Formula  System  Theory  Remark  Mixing energy relative to isostructural Al2TeSe and Ga2TeSe sheets [meV per atom]
AlGa5Te3Se3  sheet  PBEsol+D3(BJ)  doubtful: the cell and its end members may not have kept one structure  7.780